DFT results

r²SCAN gives LiAl7Si2N10 (P2_1) a separation ΔE between the top valence band and the next lower band at the hole band edge of 0.14 eV, a minimum energy separation to the next conduction band for states near the CBM of 0.33 eV, a minimum energy spacing between the highest and second-highest valence bands near the band edge of 0.00 eV, an energy separation between the CBM and the opposite-spin conduction band edge of 0.00 eV and a magnitude of the exchange splitting of the valence band edge of 0.00 eV.